First-principles data

ωB97X-D3(BJ) gives gaseous BMe3(NHMe2)⁺ (doublet, cation of: (dimethylamine)trimethylboron) a highest Hirshfeld spin density on any one methyl ligand of 0.70 and a Hirshfeld spin population on the dimethylamine ligand of 0.03.